{"compound": "MoO3", "space_group": "R3c", "system": "(11-20) surface, ending in 2 O over O", "method": "r2SCAN", "γ_surf [J m⁻²]": 0.61}
{"compound": "InCrO4F", "space_group": "C2/m", "system": "(2 0 -1) surface plane, top layer O, then F", "method": "r2SCAN", "γ_surf [J m⁻²]": 0.33}
{"compound": "ordered CdTe0.75S0.25", "space_group": "Pmn2_1", "system": "(0 1 0) surface plane, top layer Cd, then Te", "method": "r2SCAN+rVV10", "γ_surf [J m⁻²]": 0.39}
{"compound": "fluorite PuO2", "system": "(3 3 1) surface plane, top layer O, then Pu", "method": "r2SCAN", "γ_surf [J m⁻²]": 1.13}